Computed values

β-gallium oxide (C2/m), W substitutional on Ga, charge state 0, total spin 3/2, Ga site with CN = 6 (avg. Ga–O 2.00 Å), point group ≈ Cs by PBEsol on HSE06 geometries -> total spin population on the Ga atoms 0.25 electrons, total spin population on the O atoms 0.78 electrons, total spin population on the W atoms 1.98 electrons
GaN (gallium nitride), Sc substitutional on Ga complexed with a Mn substitutional on Ga, q = 0, S = 2, approx. Cs point group by HSE06 hybrid DFT -> total spin population on the Ga atoms 0.10 electrons, total spin population on the Mn atoms 3.79 electrons, total spin population on the N atoms 0.10 electrons, total spin population on the Sc atoms 0.01 electrons